DFT results

DFT-LDA run on polar o-Hf0.5Zr0.5O2 with 3.12% of the cations replaced by Sr and 1.56% of the O sites left vacant as compensation, (001) film, +1% biaxial strain, Zr16Hf15SrO63 SQS cell, homogeneous polarization switching via Pbcm with O crossing the cation planes (remark: not checked against measurements) finished: energy barrier to polarisation reversal, ΔE_b = 145.2 meV per formula unit, energy difference between the reversed and initial states at fixed dopant positions = 0.5 meV per formula unit, P_sp (half the switching charge along c) = 65.4 μC cm⁻²
HISS run on V_N–2F complex near the interface of Si3N4 on the polar GaN faces, depth 1.4 Å in a-Si3N4 from interface 2 with the N face (000-1) of GaN (remark: one site in one model; not checked against measurements) finished: E_pass (vs. F2 molecules, E_F at GaN midgap, exothermic if negative) = -8.31 eV, passivation reaction energy (negative if exothermic) from 2 HF, releasing H2 (Fermi level at mid-gap of GaN) = -2.23 eV
r²SCAN ΔSCF on r²SCAN+rVV10 geometries run on θ-TaN(0001), with a full layer of NH in the places of the next N, Si atom (in C3H9Si; bonded to 3 C, and to N of the surface) of the adsorbed product of the step N-H* + SiMe3(NMe2) → N-SiMe3* + HNMe2, adsorption density 1.12 nm⁻² (remark: not checked against measurements; an idealized termination; the program warned about the relaxation's electronic state; the slab is probably too thin, so it may be 0.4 eV off; the product may have lower forms) finished: initial-state part of the Si 2p3/2 shift (relative to Si bonded to N and 3 C in gaseous SiMe3(NMe2), after adding the adsorbate-free surface's work function) = -0.55 eV
HSE06 hybrid DFT run on Ge4SeS3 in P-1, Si on the S site, ordered alloy, Wyckoff position 2i, coordinated by 3 Ge at an average distance of 2.44 Å finished: shortest Si–S bond length, q = +4 = 2.39 angstrom, Si dopant offset from the lattice site at q = +4 = 2.06 angstrom, shortest Si–S bond length, q = +2 = 2.24 angstrom, Si dopant offset from the lattice site at q = +2 = 0.93 angstrom, shortest Si–Se bond length, q = +1 = 2.43 angstrom, Si dopant offset from the lattice site at q = +1 = 0.82 angstrom
PBEsol on HSE06 geometries run on diamond cubic Si in Fd-3m, interstitial Li atom adjacent to a substitutional Zn atom, charge 0, spin 1/2, about C1 symmetry, nucleus: Si with 3 Si at 2.33 to 2.37 Å, 1 Zn at 2.45 Å and 1 Li at 2.65 Å, 3.85 Å from the atom with the most spin (remark: probably depends on the cell's size; the isotropic part lacks core polarization) finished: A_iso(²⁹Si) = -23.7 MHz, anisotropic part b of the silicon-29 hyperfine interaction (where A∥ = a + 2b) = -8.66 MHz
harmonic transition-state theory on optB88-vdW//rev-vdW-DF2 run on the reaction MoOCl3* → MoCl3* + O* on Mo(110) precovered with 10.7 H per nm², 1.12 nm² cell (remark: the same calculation in rev-vdW-DF2 missed its lab check on clean surfaces' barriers; it may split as it lands; may be too fast, as any rise to the separated fragments isn't counted) finished: log10 of the rate constant of the forward reaction in s⁻¹ at 200 °C = 9.2, log10 of the rate constant of the forward reaction in s⁻¹ at 300 °C = 9.8, log10 of the rate constant of the forward reaction in s⁻¹ at 400 °C = 10.2
harmonic transition-state theory on RPBE//rev-vdW-DF2 run on the reaction Si3H8* → SiH3SiH2SiH2* + H* on Si-terminated tetragonal WSi2(112) precovered with 6.4 Br per nm², 1.24 nm² cell (remark: the layer has a lower arrangement that the search missed; the surface itself rearranges; the layer rearranges into a higher form than its reference, and a lower one may exist; the saddle is mainly another motion than the bond's breaking) finished: log10 of the reactive sticking coefficient at 300 °C, neglecting site blocking by the layer = -25.5
r²SCAN on HSE06 geometries run on wurtzite GaN in P63mc, Cd on Ga's site next to Mn on Ga's site, charge 0, spin 3/2, about Cs symmetry, nucleus: Ga with 4 N at 1.89 to 2.01 Å, 3.24 Å from the atom with the most spin, mean of 2 alike (remark: the isotropic part lacks core polarization; in a test radical the isotropic part was over 25% off the all-electron value) finished: ⁶⁹Ga isotropic hyperfine coupling = 28.7 MHz, anisotropic part (A∥ − a_iso)/2 of the ⁶⁹Ga hyperfine interaction = 1.64 MHz
harmonic transition-state theory on optB88-vdW//rev-vdW-DF2 run on splitting of Al(CH3)3* into Al(CH3)2* and CH3* on the aluminum-terminated (100) face of RuAl already carrying 22.3 adsorbed ruthenium atoms per square nanometer, 1.07 nm² surface supercell (remark: the same calculation in rev-vdW-DF2 missed its lab check on clean surfaces' barriers; the program warned about an electronic state; an adsorbed state may be short-lived; the surface itself rearranges; the layer rearranges into a lower form than its reference; the layer has a lower arrangement that the search missed; the layer is metastable; no saddle was found on the path) finished: 300 °C reverse rate constant per site at unit coverages, log10(k/s⁻¹) = 8.2
r²SCAN on HSE06 geometries run on wurtzite AlN, Mg on the Al site adjacent to Hf on the Al site, charge +1, spin 1/2, about Cs symmetry, nucleus: N with 4 Al at 1.89 to 1.90 Å, 2.89 Å from the atom with the most spin, mean of 2 alike (remark: in a test radical the isotropic part was over 25% off the all-electron value) finished: ¹⁴N Fermi contact hyperfine constant = 3.68 MHz, ¹⁴N anisotropic hyperfine constant b (A∥ = a + 2b) = 3.50 MHz
optB88-vdW//rev-vdW-DF2 run on cyclo[C(CHO)CHCHCHCH] adsorbed on Rh(100) (remark: the same calculation in rev-vdW-DF2 missed its lab check) finished: E_f [H2O(g)/CH4(g)/H2(g) reference] = 4.70 eV
HISS run on rock-salt MgO, C on the O site, total magnetization (μB): 3 for q = +1, 2 for q = 0 (remark: such values missed their lab check) finished: vertical photoluminescence energy for electron capture at charge +1 = 3.39 eV, vertical electron photoionization energy of the defect in charge state 0 = 6.00 eV, vertical photoluminescence energy for hole capture at charge 0 = 1.81 eV, E_abs for hole photoemission to the valence band from q = +1 (vertical) = 4.42 eV
HSE06-D3(BJ)//r²SCAN+rVV10 run on otherwise clean Ge(001)-2×1, reaction PCl2* → PCl* + Cl* (decomposition of an adsorbed fragment; the group's Cl moves to a surface Ge atom that is two bonds from its site, and its P atom bonds to a surface Ge atom that is bonded to its site) at neighbouring atoms of two dimers in one row (Ge-PCl2 and Ge-Cl), 2.56 nm² cell (remark: not checked against measurements) finished: energy of the products relative to the reactants = -0.43 eV
optB88-vdW//rev-vdW-DF2 run on the reaction cyclo[CH2CH2CH2CH2CH]* → cyclo[CH2CH2CH2CHCH]* + H* on Al-terminated NiAl(100) (remark: not checked against measurements) finished: ΔE_rxn (species adsorbed separately) = -0.53 eV
HSE06 hybrid DFT run on zinc-blende GaP, Sb on the Ga site, charge -1, spin 1/2, about C3v symmetry, nucleus: Ga with 4 P at 2.35 to 2.37 Å, 3.29 Å from the atom with the most spin, mean of 3 alike (remark: the isotropic part lacks core polarization) finished: ⁶⁹Ga isotropic hyperfine coupling = -24.5 MHz, anisotropic part (A∥ − a_iso)/2 of the ⁶⁹Ga hyperfine interaction = 1.97 MHz
HSE06 hybrid DFT run on monoclinic HfO2 in P21/c, La on Hf's site next to W on Hf's site, charge +2, spin 1/2, about C1 symmetry, nucleus: La with 7 O at 2.30 to 2.42 Å, part of the defect, 4.38 Å from the atom with the most spin (remark: the isotropic part lacks core polarization) finished: ¹³⁹La A-tensor principal component (smallest in magnitude) = 76.6 MHz, intermediate-magnitude principal value of the ¹³⁹La hyperfine tensor = 77.3 MHz, largest-magnitude principal value of the ¹³⁹La hyperfine tensor = 184 MHz
ωB97M-V//ωB97X-D3(BJ) run on gas-phase silylation ScCp2Cl + Si2H6 → Sc(SiH3)Cp2 + SiH3Cl (remark: not checked against measurements) finished: enthalpy change from reactants to products at 298 K = 104.8 kJ mol⁻¹, reaction free energy ΔG at 100 °C and 1 bar = 105.1 kJ mol⁻¹, reaction free energy ΔG at 200 °C and 1 bar = 105.9 kJ mol⁻¹, reaction free energy ΔG at 300 °C and 1 bar = 106.7 kJ mol⁻¹, reaction free energy ΔG at 400 °C and 1 bar = 107.7 kJ mol⁻¹
ωB97M-V/SMD//B3LYP-D4 with no outer waters run on [Cr(C2H4NO2)(H2O)4]²⁺ + C2H4NO2⁻ = [Cr(C2H4NO2)2(H2O)2]⁺ + 2 H2O (aqueous), ligand, in any protonation state: glycinate (remark: this method missed its lab check; the method's mean absolute error on like measurements is 9.3 log units) finished: decadic logarithm of the complexation constant at 25 °C = 19.3, standard molar Gibbs energy of reaction at 25 °C = -110.0 kJ mol⁻¹
r²SCAN ΔSCF on r²SCAN+rVV10 geometries run on hydroxylated monoclinic ZrO2(-111) surface (4.5 bridging OH/nm²), C atom (bonded to H and 2 C; one of 3 alike) of intact adsorbed ZrCp(NMe2)3, adsorption density 0.75 nm⁻² (remark: its lab check passed, but had no case like this; partly dissociated, with a bond stretched by over 18%; a bond of the surface opens) finished: C 1s BE (vs. E_vac of the adsorbate-free surface, one-point calibration to experiment) = 288.24 eV
PBEsol on HSE06 geometries run on hexagonal La2O3, Zr on the La site adjacent to Si on the La site, charge +1, spin 1/2, about Cs symmetry, nucleus: La with 7 O at 2.37 to 2.65 Å, 3.6 Å from the atom with the most spin, mean of 2 alike (remark: this charge is never the stable one) finished: integrated spin magnetization in the atom's Voronoi volume = 0.049 electrons
BEEF-vdW on rev-vdW-DF2 geometries run on bare SnO2(110) in the rutile structure, ordered monolayer of the alcohol C8H18O (R-OH → RO* + H*, R = octyl, H* on a surface anion) (remark: not checked against measurements; sensitive to the slab's thickness; a small difference, which magnifies errors) finished: energy change per molecule added on taking the packing density from 2.33 to 3.11 per nm² (negative if energy is released) = -1.1 eV
r2SCAN meta-GGA run on amorphous InGaZnO4 of low density (4.75 g/cm³), Ga atom (bonded to 4 O; 3.03 Å from the defect) at an O vacancy holding two H (charge 0; as two H on metals; the missing O was bonded to 2 In, 1 Ga and 1 Zn; nearest metals In at 2.0 Å, Ga at 2.3 Å, Zn at 2.6 Å, In at 2.6 Å and Zn at 3.5 Å) (remark: such values missed their lab check; a learned potential made the glass; includes a lasting rearrangement of the glass) finished: gallium-71 quadrupolar coupling C_Q = -19.3 MHz, quadrupolar asymmetry parameter η_Q = 0.32
PBEsol (partly with r²SCAN force constants) + T-matrix and Boltzmann transport run on wurtzite BeO in P63mc, P on Be's site, charge +1, no free-carrier scattering, 1e20 defects/cm³ (remark: the same calculation in r2SCAN missed its lab check on dopants that give free carriers; the defect's scattering is probably a little low; from a small supercell, whose images affect the defect strongly; rough, as an atom is too loosely held to be harmonic) finished: 300 K lattice thermal conductivity k_⊥c = 114 W/(m K), c-axis lattice thermal conductivity κ_L at 300 K = 127 W/(m K)
RPBE//rev-vdW-DF2 run on the reaction CH3C(C)NH* → CH3CNH* + C* on Pt(111) (remark: not checked against measurements) finished: ΔE_rxn (species adsorbed separately) = -0.01 eV
r²SCAN+rVV10 run on HfF4(-111) facet, reaction Hf(OCH3)2* + F* + Si(CH3)3(OCH3)(g) → Hf(OCH3)3* + SiF(CH3)3(g) at a top Hf atom (originally bonded to 6 F), surface unit cell of 1.78 nm² (remark: not checked against measurements; a state may be metastable) finished: reaction energy of the ligand's uptake = -0.26 eV
r2SCAN meta-GGA run on α-Al2O3 in R-3c, interstitial Fe, in its lowest form at each charge (remark: the supercell may bias an open shell's anisotropy; not checked against measurements) finished: lowest eigenvalue of the elastic dipole tensor in charge state +3, with the Fermi level at the VBM (positive for lattice expansion) = 7.7 eV, intermediate principal value of the elastic dipole tensor (positive = expansive) for charge state +3, Fermi level at the VBM = 7.7 eV, P_max(q = +3, E_F = E_VBM), largest eigenvalue of the elastic dipole tensor (positive = expansion) = 47.2 eV
r2SCAN meta-GGA run on zinc-blende GaAs in F-43m, O on As's site next to Zn on Ga's site, charge 0, C3v symmetry, atom: the defect's O, with 3 Ga as neighbours finished: ω_E (stiffest axis, all other atoms clamped) = 381 cm⁻¹, Einstein wavenumber along the intermediate principal axis (all other atoms fixed) = 380 cm⁻¹, Einstein-oscillator wavenumber ν̃_E for one atom vibrating along its axis of smallest force constant in an otherwise rigid lattice = 254 cm⁻¹
DFT-LDA run on antipolar orthorhombic (Pbca) Hf0.5Zr0.5O2 with Ca on 3.12% of the cation sites and W on 3.12% of the cation sites, stress-free, one quasi-random Hf15Zr15CaWO64 cell (remark: not checked against measurements) finished: relative energy with respect to the ferroelectric Pca2_1 phase = -17.1 meV per formula unit
rev-vdW-DF2 run on Zr_Al in Al3Ti(110) (Al termination, depth 4.0 Å) finished: vertical position of Zr above the clean surface's outermost atoms = -3.91 angstrom, off-centre displacement of the zirconium atom = 0.05 angstrom, nearest-neighbor Zr–Ti distance = 2.80 angstrom, nearest-neighbor Zr–Al distance = 2.89 angstrom, Bader charge on Zr = 0.43 e, largest atomic displacement in the host lattice = 0.24 angstrom
r2SCAN meta-GGA run on InAs in F-43m, under (001)[100] shear, all other stress components relaxed finished: true shear stress at a shear strain of 21% = 7.46 GPa, true shear stress at a shear strain of 24.5% = 8.26 GPa, true shear stress at a shear strain of 28% = 8.76 GPa, true shear stress at a shear strain of 29.8% = 8.88 GPa, true shear stress at a shear strain of 30.6% = 8.93 GPa
r²SCAN+rVV10 run on Q³ α-cristobalite SiO2(101) surface (4.9 SiOH nm⁻²), band of the skeletal bend at Mo bonded to three N and O (mixed with the skeletal bend at N bonded to two C and Mo; 2 modes per cell) at the reacting site before the step O-Mo(NMe2)3* → O-MoH(NMe2)2* + MeN=CH2 (earlier: Mo(NMe2)4 binds at O-H and loses NMe2 as HNMe2), 1.6 nm² supercell (remark: such values missed their lab check in r2SCAN+rVV10; less sure, as it couples to atoms that were held) finished: harmonic freq. (intensity-weighted avg.) = 348 cm⁻¹, ν̃_harm with H replaced by ²H = 312 cm⁻¹
PBEsol on HSE06 geometries run on monoclinic Ga2O3, Li on the Ga site adjacent to Li on the Ga site, charge -1, spin 1/2, on the Ga site with 4 O at a mean 1.84 Å and the Ga site with 4 O at a mean 1.84 Å, about C2 symmetry, nucleus: Li with 4 O at 1.87 to 2.10 Å, part of the defect, 1.91 Å from the atom with the most spin, mean of 2 alike (remark: the sign means little, as η is near 1) finished: ⁷Li quadrupolar coupling constant C_Q = -0.23 MHz